Computed values

The Mössbauer signal from 193Ir nuclei in CaIrPtGe2 (I-4m2, tetragonal) was studied in r2SCAN meta-GGA, where its Ir isomer shift relative to Ir metal equals -0.90 mm/s. Within r2SCAN meta-GGA, the Mössbauer signal from 193Ir nuclei in Y2IrPdC (P4/mmm, tetragonal) is found to have an Ir isomer shift relative to Ir metal of 1.61 mm/s. The 193Ir Mössbauer spectrum of Fe5IrPt4 (Pmmm) was studied in r2SCAN meta-GGA, where its Ir isomer shift relative to Ir metal equals 0.43 mm/s. Within r2SCAN meta-GGA, the Mössbauer signal from 193Ir nuclei in VCoRuIr (Pmmm, orthorhombic) is found to have an Ir isomer shift relative to Ir metal of 1.52 mm/s. Within r2SCAN meta-GGA, the Mössbauer signal from 193Ir nuclei in Y2IrPd3Ga4 (P-4m2, tetragonal) is found to have an Ir isomer shift relative to Ir metal of -0.09 mm/s. The Mössbauer signal from 193Ir nuclei in Sc2IrPt3Sn4 (P-4m2, tetragonal) was studied in r2SCAN meta-GGA, where its Ir isomer shift relative to Ir metal equals -0.95 mm/s. The Mössbauer signal from 193Ir nuclei in BaIrBi2 (Cmcm, orthorhombic) was studied in r2SCAN+rVV10, where its Ir isomer shift relative to Ir metal equals -0.39 mm/s. Within r2SCAN meta-GGA, the 193Ir Mössbauer spectrum of Nb3RhIr2 (P4/mmm) is found to have an Ir isomer shift relative to Ir metal of 1.11 mm/s. Within r2SCAN meta-GGA, the Mössbauer signal from 193Ir nuclei in Rb3IrF7 (Cm, monoclinic) is found to have an Ir isomer shift relative to Ir metal of -1.66 mm/s. Within r2SCAN meta-GGA, the Mössbauer signal from 193Ir nuclei in GdIrSi3 (I4mm, tetragonal) is found to have an Ir isomer shift relative to Ir metal of 0.78 mm/s. The Mössbauer signal from 193Ir nuclei in RhIrBr6 (C2, monoclinic) was studied in r2SCAN+rVV10, where its Ir isomer shift relative to Ir metal equals -1.70 mm/s. The 193Ir Mössbauer spectrum of K3IrO5 (P3121) was studied in r2SCAN meta-GGA, where its Ir isomer shift relative to Ir metal equals 2.03 mm/s. The Mössbauer signal from 193Ir nuclei in LaNi2Ir (R3m, rhombohedral) was studied in r2SCAN meta-GGA, where its Ir isomer shift relative to Ir metal equals 2.10 mm/s. Within r2SCAN meta-GGA, the Mössbauer signal from 193Ir nuclei in CoIrGe (Pnma, orthorhombic) is found to have an Ir isomer shift relative to Ir metal of -0.40 mm/s. The Mössbauer signal from 193Ir nuclei in Ca2Rh3Ir (P63/mmc, hexagonal) was studied in r2SCAN meta-GGA, where its Ir isomer shift relative to Ir metal equals 1.27 mm/s. Within r2SCAN meta-GGA, the 193Ir Mössbauer spectrum of MoIr2Zn (P4/mmm) is found to have an Ir isomer shift relative to Ir metal of 0.43 mm/s.